Computed values

Formula, Case, Functional, Remark, Result
clean a-InGaZnO4 slab, "surface Zn atom (bonded to 3 O, and to F of the adsorbate; 1.6 Å below the adsorbate-free surface's top heavy atom; one of 2 alike) beside reacted ClF3 (split into ClF2 (on In and O) and F (on Zn)), adsorbed at a surface density of 0.86 × 10¹⁴ per cm²", PBEsol ΔSCF on r2SCAN+rVV10 geometries, "its lab check passed, but had no case like this; one small patch, and a learned potential made the glass; its calibration, in a metal, may not carry over; other products may be lower", "Zn 2p3/2 binding energy (referenced to the vacuum level of the adsorbate-free surface, calibrated to one measured line) 1027.23 eV"
α-cristobalite SiO2(101) with 4.9 single silanols per nm², "N atom (in C16H41HfN4; bonded to 2 C and Hf; N-C 1.45 to 1.46 Å, N-Hf 2.03 Å; one of 2 alike) of reacted Hf(NEt2)4 (turned into C16H41HfN4 (with H from the slab, on O)), coverage 0.61 per nm²", r2SCAN on r2SCAN+rVV10 geometries, other products may be lower, "ground-state Bader charge of N -1.26 e; final-state Bader charge of N, including the core-hole charge -1.19 e; adsorbate Bader electron gain in the core-hole state (overstates charge transfer) 0.08"